First-principles data

Mn4PAs3 (Pm, no. 6) (+2.4% [001] uniaxial strain) was studied in hybrid DFT (HSE06), where its N(E) within ~0.2 eV of EF equals 0.389 states/eV per atom, its spin polarization P close to the Fermi level equals -18.19 % and its maximum local spin moment equals 3.264 μB.
V5Mn4Cu (P4/mmm, no. 123) (external pressure of 9 GPa) was studied in DFT (r2SCAN), where its unit-cell parameter a equals 2.838 Å, its unit cell dimension c equals 14.20 Å, its D_calc equals 7.807 g/cm³, its mean nearest-neighbour distance equals 2.444 Å, its d_min(Cu–first shell) equals 2.514 Å and its maximum distance from Cu to its first-shell neighbors equals 2.862 Å.
Within DFT-PBEsol, Lu2Ni2O7 (Fd-3m, no. 227) is found to have a min. optical phonon freq. at Γ (imag. as negative) of 55.74 cm⁻¹.
NbRuCoAl (Pmmm, no. 47) was studied in DFT-PBEsol, where its volume equals 13.6 Å³/atom.
Within BLYP+D3, GeGaSbSe (P3m1, no. 156) (remark: doubtful: it relaxed to a cell whose proportions differ from the given one's by over 8%) is found to have a formation enthalpy of -0.33 eV/atom.
Within DFT-PBEsol, CoAgCuAl (Pmmm, no. 47) is found to have a min. optical phonon freq. at Γ (imag. as negative) of 128.6 cm⁻¹.
Within optPBE-vdW, Mn2Ge (P63/mmc) (+0.75% biaxial strain in the (0001) plane) is found to have a theoretical E_gap of 0.00 eV.
Within DFT-PBEsol, HfZrS3 (C2/m, no. 12) (+1.6% [100] uniaxial strain) is found to have a volume of 19.5 Å³/atom.
Within DFT (LDA), PbCdS2 (P4/mmm, no. 123) is found to have a formation enthalpy of -0.55 eV/atom.
V5Si (Cmmm, no. 65) was studied in DFT-PBEsol, where its N(E) within ~0.2 eV of EF equals 0.963 states/eV per atom.
SrMnGa3 (Pm-3m, no. 221) was studied in PBE0-1/3, where its maximum local spin moment equals 3.540 μB.
Within DFT (r2SCAN), Sr2CaHf3O9 (Pm, no. 6) is found to have a volume of 13.3 Å³/atom.
Within DFT (r2SCAN), Y2PtZn (P4/mmm, no. 123) (in the Y2NiZn lattice) is found to have an elastic stiffness c13 of 76.40 GPa, an elastic stiffness c33 of 137.5 GPa, an elastic stiffness c44 of 49.57 GPa, a Poisson's ratio (Voigt–Reuss–Hill average) of 0.310, a longitudinal acoustic velocity (polycrystalline average) of 4.333 km/s and a transverse acoustic velocity vT in polycrystalline form of 2.274 km/s.
KNbO3 (P4mm) (+2% biaxial strain in the (110) plane, other dimensions held) was studied in DD-RSH-CAM, where its theoretical minimum vertical band gap equals 4.662 eV.
MgAgCl3 (P21/m) was studied in PET-OMAD-S (machine-learned potential) (remark: without LO-TO splitting), where its highest optical phonon frequency at Γ equals 340 cm⁻¹.
LaNiRhSn2 (P4/nmm, no. 129) was studied in DFT-PBEsol, where its volume equals 20.3 Å³/atom.